Computed values

cubic Sr11In3Al4 (Fm-3m, #225) was studied in r2SCAN, where its net spin moment equals 0.00 Bohr magnetons per atom.
Within r2SCAN, monoclinic CaEu3N2H2 (Cm, #8) is found to have a net spin moment of 2.62 Bohr magnetons per atom.